According to DFT (r2SCAN), Ba<sub>2</sub>VSe<sub>3</sub>F<sub>2</sub> [#62] has a gap slope with pressure of -32.0 meV/GPa, a computed gap slope with log volume of 1.30 eV, a computed least direct gap slope with log volume of 0.84 eV, a log moment slope with log volume of 0.50 and a hydrostatic bulk modulus of 40.5 GPa. According to DFT (r2SCAN), Sc<sub>8</sub>CoAu<sub>2</sub> intermetallic [#12] has an elastic constant (C44) of 51.5 GPa, an elastic constant (C55) of 25.2 GPa, an elastic constant (C66) of 49.6 GPa, an elastic constant (C15) of -3.3 GPa, an elastic constant (C25) of 3.1 GPa and an elastic constant (C35) of -1.3 GPa. At the DFT (r2SCAN) level, Au8In3 [C2/m] shows an elastic constant (C44) of 23.8 GPa, an elastic constant (C55) of 12.2 GPa, an elastic constant (C66) of 23.6 GPa, an elastic constant (C15) of -5.6 GPa, an elastic constant (C25) of -0.5 GPa and an elastic constant (C35) of -10.9 GPa. At the DFT (r2SCAN) level, Fe<sub>6</sub>Pd<sub>12</sub>Pt intermetallic [#148] shows a states at Fermi level with spin-orbit coupling of 0.66 per eV per atom. According to DFT (r2SCAN), ScNiIr<sub>2</sub> intermetallic [#123] has a width of hyperbolic range of 0.00 eV and a mean interband ε2 from 800 to 2500 nm of 56. According to DFT (r2SCAN), LiPm<sub>2</sub>IrO<sub>6</sub> (lithium promethium iridium oxide) [#14] has an electron density of states mass of 4.0 m_e, an effective density of conduction states at 300 K of 2e+20 per cm³, a distance to the next conduction band of its spin of 0.00 eV, a hole mass of 11 m_e, a hole density of states mass of 10 m_e and an effective density of valence states at 300 K of 8.2e+20 per cm³. According to r2SCAN+rVV10, Cu<sub>2</sub>MgSnTe<sub>4</sub> (copper magnesium tin telluride) [#82] has a mean Bader basin volume (Cu) of 17.1 Å³, a mean Bader basin volume (Mg) of 7.6 Å³, a mean Bader basin volume (Sn) of 26.6 Å³ and a mean Bader basin volume (Te) of 41.9 Å³. According to DFT (r2SCAN), Mg<sub>3</sub>Ni<sub>2</sub>CuIn<sub>3</sub> intermetallic [#189] has a quadrupole coupling size (Ni) of 5.72 MHz, a highest NQR line (Ni) of 2.86 MHz, a field gradient Vzz (Cu) of 1.98 ×10²¹ V/m², a field gradient's asymmetry (Cu) of 0.00, a quadrupole coupling size (Cu) of 10.5 MHz and a highest NQR line (Cu) of 5.26 MHz. At the hybrid DFT (HSE06) level, lithium cobalt silicate [#31] shows a computed band gap of 5.0 eV. At the DFT (r2SCAN) level, Y<sub>5</sub>Sc<sub>4</sub>Ir<sub>4</sub> intermetallic [#87] shows a mean Bader basin volume (Y) of 18.1 Å³, a mean Bader basin volume (Sc) of 13.5 Å³ and a mean Bader basin volume (Ir) of 37.6 Å³. At the DFT (r2SCAN) level, Pd<sub>5</sub>Si (palladium silicide) [#12] shows an elastic constant (C46) of 7.6 GPa. At the DFT (r2SCAN) level, LuSc<sub>3</sub>(BO<sub>3</sub>)<sub>4</sub> [#2] shows a nearest neighbours (B–O) of 1.37 Å, a nearest neighbours (Sc–O) of 2.09 Å and a nearest neighbours (Lu–O) of 2.22 Å.